Crystal; System; Functional; Remark; Result
anti-aligned bilayer PtS2 under interlayer sliding (initial stacking AbC AcB, final stacking AbC BaC); ε_xx = ε_yy = +4%, atomic planes listed from the bottom, A/B/C for anions and a/b/c for cations; rev-vdW-DF2; "not checked against measurements; sensitive to the choice of valence shells"; "shear domain wall energy γ_DW from the Frenkel-Kontorova model 0.992 eV/nm; tensile domain-wall energy per unit length in the FK model 1.534 eV/nm; tensile soliton width (Frenkel-Kontorova model) 4.66 nm"
amorphous In-Ga-Zn-O (In:Ga:Zn = 4:2:3); "O atom (bonded to 3 In; to 4 In without the defect; 2.94 Å from the defect) at an O vacancy holding two H (charge +2; as one H on metal and a hydroxyl; the missing O was bonded to 3 In; nearest metals In at 2.1 Å, In at 2.5 Å, Zn at 2.8 Å, In at 2.9 Å and Zn at 3.4 Å)"; LAK on r²SCAN geometries; "such values missed their lab check; a learned potential made the glass; the sign means little, as η is near 1"; ¹⁷O QCC (C_Q) -2.43 MHz
P42/nmc-phase ZrO2 whose cation sites are 6.25% Y and whose O sites are 1.56% vacant, the vacancies compensating the dopant; polar-phase (111) in-plane lattice, ε_∥ = +1%, this phase in its lowest-energy epitaxial orientation, single quasirandom Zr30Y2O63 supercell; HSE06 on r²SCAN+rVV10 geometries; not checked against measurements; computed energy band gap (counting any defect levels) 5.65 eV
the aqueous cleavage of the P-O bond of [PH(O)2-OPH(O)2]²⁻ by water; 3 further explicit waters, in pure water, associative path; PBE0-D3(BJ)/SMD//B3LYP-D4; "this method missed its lab check; continuum solvation is poor at so high a charge"; "Gibbs free energy of association of the separated reactants into the reactant complex at 25 °C -7.2 kJ mol⁻¹; ΔG_TS1 vs. isolated reactants (P–O bond making plus 2 H transfers, T = 25 °C) 121.9 kJ mol⁻¹; Gibbs free energy change for forming the intermediate adduct from the separated reactants at 25 °C 98.8 kJ mol⁻¹; free energy of the product complex with respect to the isolated reactants at 25 °C -31.5 kJ mol⁻¹"
gas-phase ion-pair formation e⁻ + ScH(OMe)2 → ScH(OMe)⁺ + OCH3⁻ + e⁻; -; r²SCAN-D4//ωB97X-D3(BJ); not checked against measurements; thermochemical reaction threshold ΔE(0 K) 9.48 eV
c-[CH(O)CHCH2CH2CHCH]* + O* → c-[CH(O)CHCH2CHCHCH]* + OH* on Ir(111); -; rev-vdW-DF2; not checked against measurements; surface reaction energy ΔE, each adsorbate in its own cell -0.45 eV
short-circuited TiN(111)/wz-Al0.67Sc0.33N(0001)/TiN(111) heterostructure with each electrode terminated by its Ti plane; 8 cation planes thick, ordered alloy with zigzag chains of the rarer cation, at -2% biaxial strain, rock-salt TiN strained to fit the film, abrupt single-domain model, planes counted from the interface that the polarization points away from; r²SCAN+rVV10; "not checked against measurements; the electrode is strained by up to 7.5%"; "average Bader charge of the cations in cation plane 1 2.16 e; average Bader charge of the cations in cation plane 2 2.23 e; average Bader charge of the cations in cation plane 3 2.23 e; average Bader charge of the cations in cation plane 4 2.22 e; average Bader charge of the cations in cation plane 5 2.22 e; average Bader charge of the cations in cation plane 6 2.22 e"
gaseous MoO2Cl(OEt)⁺; doublet, cation of: chloro(ethoxo)dioxomolybdenum; ωB97X-D3(BJ); the ion is at best metastable; "Hirshfeld charge q(Mo) 1.03 e; Hirshfeld charge on each terminal O atom bonded to the central Mo -0.23 e; Hirshfeld charge q(Cl) -0.04 e; Hirshfeld partial charge of the ethoxo group 0.48 e; Hirshfeld spin population on the Mo atom -0.02; Hirshfeld spin population on each terminal O atom bonded to the central Mo 0.03"
aqueous species ScCl2(H2O)5⁺; pentagonal dipyramidal, spin singlet; ωB97M-V/SMD//B3LYP-D4 with 12 explicit outer waters; -; total charge on the outer waters from IAO population analysis 0.52 e
polar orthorhombic (Pca21) Hf0.5Zr0.5O2 with Y on 6.25% of the cation sites, Ti on 3.12% of the cation sites and compensating vacancies on 1.56% of the O sites; stress-free, one quasi-random Zr15Hf14Y2TiO63 cell; r²SCAN+rVV10; -; "effective number of nearest neighbors of Ti 5.6; mean Ti bond length 1.988 Å; effective number of nearest neighbors of O 3.4; mean O bond length 2.135 Å"
amorphous In-Zn oxide (In:Zn = 1:2); "O atom (neighbours Zn at 1.95 Å (which has 4 O), Zn at 1.97 Å (4 O), In at 2.19 Å (6 O), In at 2.30 Å (6 O); 2.44 Å from the defect) at interstitial H (charge 0; as H on metal; nearest metals Zn at 1.7 Å, In at 2.4 Å, Zn at 2.8 Å, In at 2.9 Å and Zn at 3.1 Å)"; LAK on r²SCAN geometries; "a learned potential made the glass; the structure isn't a minimum in HSE06; this form is never the stable one in HSE06"; "N_s↑ − N_s↓ in the atom's PAW sphere 0.005 electrons; α minus β p-electron population in the atom's PAW sphere 0.157 electrons"
amorphous In-Ga-Zn oxide (In:Ga:Zn = 2:2:1); "O atom (bonded to 1 In, 1 Ga and 1 Zn; 3.36 Å from the defect) at interstitial H (charge +1; as a hydroxyl; nearest metals In at 2.6 Å, Ga at 2.6 Å, In at 2.7 Å, Ga at 2.7 Å and Ga at 3.0 Å)"; r2SCAN; "such values missed their lab check; a learned potential made the glass"; "¹⁷O QCC (C_Q) -3.45 MHz; η_Q 0.78"
heavily doped β-Ga2O3 (C2/m) in which Cl occupies 1.67% of the O positions (N_Cl = 9.5×10²⁰ cm⁻³); periodic array of neutral dopants, site beside 3 Ga (1 of them tetrahedral), at the undoped r2SCAN lattice, no spin-orbit coupling; LAK on r²SCAN geometries; not checked against measurements; impurity scattering potential for electrons (rms matrix element times cell volume) at q = 0.67 Å⁻¹ and 1.19 eV from the conduction band edge 33 eV Å³
ZrO2:Co (Pca2₁, 3.12% cation-site substitution, 1.56% of O sites vacant for charge balance); zero stress, single Zr31CoO63 SQS, homogeneous polarization switching via the tetragonal phase; r2SCAN; "the same calculation in r2SCAN+rVV10 missed its lab check; real films switch at far lower fields"; "intrinsic switching field from the maximum slope of the energy path, forward 8.4 MV/cm; backward intrinsic coercive field (maximum-slope estimate from the switching path) 6.6 MV/cm"
the bcc W(110) / MnP-type PtSi(010) junction; listed from the bottom up, matched at 14:3 surface cells, strained by up to 1.8%, each crystal's close-packed rows turned from the last one's by 6°; RPBE; "the same calculation in r2SCAN missed its lab check; an idealized interface; a lower structure may exist"; work of adhesion of PtSi on W 3.13 J/m^2
hydroxylated wurtzite ZnO(0001), with 5.6 bridging OH per nm²; reaction MoO2Cl2 → MoO2Cl* + Cl*, 1.08 nm² cell; optB88-vdW//r²SCAN+rVV10; "r2SCAN+rVV10 missed its lab check on barriers; a higher saddle may lie on the way; a lower path may exist; includes a rearrangement of the surface; other bonds change too; the polar slab has an unscreened field"; activation barrier relative to the adsorbed state 0.21 eV
gaseous CH3CCl3; name: 1,1,1-trichloroethane; r²SCAN-D4//ωB97X-D3(BJ); this method's mean absolute error is over its lab check's limit; vertical ionization energy 10.55 eV
Zn/Zr co-doped rocksalt AlN with 16.7% Zn and 16.7% Zr on the cation sites; zero pressure, one Al32Zn8Zr8N48 SQS; r²SCAN+rVV10; -; "effective number of nearest neighbors of Al 5.7; mean Al bond length 2.054 Å; effective number of nearest neighbors of Zr 5.8; mean Zr bond length 2.165 Å; effective number of nearest neighbors of Zn 5.6; mean Zn bond length 2.158 Å"
4H-SiC(0001), with one OH on each top Si atom; "Hf atom (in Cl3Hf; bonded to 3 Cl, and to 3 O of the surface) of the adsorbed product of the step O-H* + HfCl4 → O-HfCl3* + HCl, coverage 1.02 per nm²"; PBEsol ΔSCF on r²SCAN+rVV10 geometries; "not checked against measurements; an idealized termination; the product may have lower forms; less sure for a transition metal in a compound"; XPS chemical shift of Hf 4f7/2 vs. Hf bonded to 4 Cl in HfCl4(g) -2.54 eV
Cl_O in amorphous In-Zn oxide (In:Zn = 2:1); O site with In nearest neighbors at 2.10, 2.18, 2.26 and 2.26 Å before doping, E_C − E_F = 0, energies referred to ½Cl2 and ½O2; DD-PBE0; "a learned potential made the glass; not checked against measurements; one site in one model"; charged-state formation energy (q = +1) 1.08 eV
m-ZrO2; H interstitial, charge -1, C1 symmetry, local vibrational mode: the 2nd highest of 3; HSE06 at r²SCAN's lattice; -; harmonic wavenumber 1356 1/cm
OH-terminated m-HfO2(-111) (terminal OH: 2.3 nm⁻², bridging OH: 2.3 nm⁻²); "I atom (in HfI2; bonded to Hf, and to Hf of the surface; accepting an H bond from O) of the adsorbed product of the step O-H* + O-HfI3* → (O)2HfI2* + HI (earlier: HfI4 binds at O-H and loses I as HI), adsorption density 0.76 nm⁻²"; r²SCAN on r²SCAN+rVV10 geometries; the product may have lower forms; "ground-state q_Bader(I) -0.62 e; net Bader charge of the core-ionized iodine atom, core-hole charge included 0.08 e; screening electrons gained by the adsorbate with the core hole (Bader count, which overstates charge transfer) 0.24"
gas-phase reaction CH3CH2OH + cyclo[CH2SiH2CH2SiH2] → CH3CH2OSiH2CH2SiH2CH3; "second reactant: a molecular model of a carbosilane ring of two Si; surface modeled: a low-k organosilicate"; PBE0-D3(BJ)//ωB97X-D3(BJ); not checked against measurements; Δ‡H at 298 K (singlet PES, referenced to separated reactants) 100.3 kJ mol⁻¹
tantalum as an impurity at the Σ = 11 (113) symmetrical tilt boundary about [1-10] in b.c.c. molybdenum; 1.01 solute atoms/nm²; PBEsol; the same calculation in r2SCAN missed its lab check; segregation energy at the most favorable segregation site, referenced to the lowest-energy bulk Mo site (negative means segregation is favorable) -0.42 eV